First-principles data

At the optB88-vdW//rev-vdW-DF2 level, the reaction CH2OH* → HCHO* + H* on N/Ti-terminated TiN(100) (remark: not checked against measurements) shows a reaction energy with each species adsorbed separately of -0.01 eV.
According to r2SCAN ΔSCF on r2SCAN+rVV10 geometries, a C atom (in C4F6, which has no bond to the surface; bonded to F and 2 C; one of 2 alike) of reacted octafluorocyclobutane (split into C4F6 (with no bond to the surface) and 2 × F (on Si)) on bare, unpassivated NiSi(010) (space group No. 62, Pnma setting, b shortest) (coverage 0.89 per nm²) (remark: its lab check passed, but had no case like this; the thin slab distorts; the surface is metastable, as it has a lower form; other products may be lower; a charge-transfer final state, so the main line may lie higher) has a binding energy of the C 1s photoemission line (zero at the Fermi level, calibrated using one measured line) of 287.53 eV.
According to RPBE//rev-vdW-DF2, TiHF3 on the γ-TiAl(110) surface terminated by Al (remark: the same calculation in rev-vdW-DF2 missed its lab check) has a formation energy relative to Ti(s), HF(g) and H2(g) of -5.71 eV.
According to PBE0-D3(BJ)//ωB97X-D3(BJ), the gas-phase dissociative ionization e⁻ + Sn(tBu)(NMe2)3 → Sn(tBu)(NMe2)2 + NMe2⁺ + 2 e⁻ (remark: not checked against measurements; a ground state's spin is unsure; the ion is taken intact, though it has a lower isomer) has a 0 K thermochemical threshold energy of 10.97 eV.